DFT results

Within r2SCAN+rVV10 on rescaled r2SCAN geometries, the point defect P<sub>i</sub> in PtAl<sub>2</sub> (Fm-3m) (P pushes one Pt aside and takes its lattice position, P2 atmosphere at 1 bar, barring compound formation) (remark: not checked against measurements; the lowest interstitial has a host atom off its site, which may take a high barrier to reach; in the undisturbed crystal it would dissolve less, bind to vacancies much more strongly and perhaps move faster; beyond the dilute limit, so only a formal value) is found to have a log10 of the phosphorus solubility (atoms per host atom) at 100 °C of 11.4, a log10 of the phosphorus solubility (atoms per host atom) at 400 °C of 4.5 and a log10 of the phosphorus solubility (atoms per host atom) at 800 °C of 1.4. Interstitial P in Mo3Al (Pm-3n) (under 1 bar of P2, if no compound forms) was studied in r2SCAN+rVV10 on rescaled r2SCAN geometries (remark: not checked against measurements), where its log10 of the phosphorus solubility (atoms per host atom) at 100 °C equals -48.9, its log10 of the phosphorus solubility (atoms per host atom) at 400 °C equals -29.0 and its log10 of the phosphorus solubility (atoms per host atom) at 800 °C equals -19.8.